compound; case; functional; remark; smallest of the three pseudocubic lattice parameters [Å]; middle pseudocubic lattice parameter [Å]; long-axis lattice parameter of the pseudocubic cell [Å]
antipolar Pbca phase of Hf0.5Zr0.5O2 with Sc substituted on 6.25% of the cation sites and 1.56% of the O sites vacant for charge compensation; clamped to the polar phase's (111) plane at -3% biaxial strain, in its own lowest orientation, one quasi-random Hf15Zr15Sc2O63 cell; r²SCAN+rVV10; not checked against measurements; 4.970; 5.021; 5.172
monoclinic P21/c Hf0.75Zr0.25O2 with 3.12% cation-site Ba doping and 1.56% of O sites vacant for charge compensation; stress-free, one quasi-random Hf23Zr8BaO63 cell; PBEsol; not checked against measurements; 5.106; 5.212; 5.283